DFT results

| compound | symmetry | theory | remark | formation energy [eV/atom] |
|---|---|---|---|---|
| Ti4Si5Ge3 | Cm | PET-OMat-S (machine-learned potential) | - | -0.48 |
| Al2Co4TiTa | P4/mmm | DFT-PBEsol | - | -0.56 |
| OsRb3S4 | I4/mmm | DFT-r2SCAN | - | -0.69 |
| GaNb2C | R-3m | SevenNet-0 (machine-learned potential) | - | -0.55 |
| Ge8S5SeTe2 | P2/m | DFT-r2SCAN | - | -0.07 |
| SrSb4O6Br2 | I4/mmm | SevenNet-0 (machine-learned potential) | doubtful: it includes the strain energy of another functional's geometry | -1.48 |
| L12 AuPd3 | - | MACE-MPA-0 (machine-learned potential) | - | -0.05 |
| PdNiK4Se4 | C2/m | DFT (LDA) | doubtful: it includes the strain energy of another functional's geometry | -0.87 |